Crystal & Symmetry & System & Functional & Remark & net spin moment [μB per atom] \\
\hline
Ba1 Cu1 Mn1 Te3 & P21/m & - & vdW-DF & - & 0.67 \\
Co6 Pd1 Pt1 Zr8 & P2/m & - & r²SCAN & - & 0.41 \\
Ir5 Mn1 Ta2 & Amm2 & - & r²SCAN & - & 0.41 \\
Mo1 Nb1 Se8 Ti2 & Cm & - & MS1 & - & 0.09 \\
Hf3 S4 Te4 V1 & P3m1 & strained +1.2% in shear between [11-20] and [0001] & HSE & - & 0.14 \\
Al1 Ga2 In1 Mn2 & Amm2 & - & HSE & - & 0.98 \\
Ca2 Co2 O5 & P4/mmm & - & HSE & not the ground state; doubtful & 0.44 \\
A15 V3Ga & - & alternating spin-up and spin-down (111) planes & DFT-LDA & doubtful & 0.00 \\
ZnFe2O4 & I41/amd & - & HSE & - & 0.00 \\
HfZr3Co4Pt4In4 & P-43m & spins parallel & GGA-PBEsol & - & 0.33 \\
S5 Te1 V1 W2 & P3m1 & - & rVV10 & - & 0.09 \\
Pt2 S1 Se5 V1 & P3m1 & keeping the TaPt2SSe5 lattice & rVV10+SOC & - & 0.13 \\
MnNiCl6 & P-31m & - & HSE & - & 0.62 \\
Co3Pt4Cu5 & P3m1 & - & HSE & doubtful: the cell isn't fully relaxed & 0.50 \\
CdMnTe2 & Cm & +1% biaxial strain in the (001) plane & r²SCAN & - & 0.00 \\
Fe2 Ni3 Pd3 & Pm & +1.5% biaxial strain parallel to (001) & PBEsol+SOC & - & 1.05 \\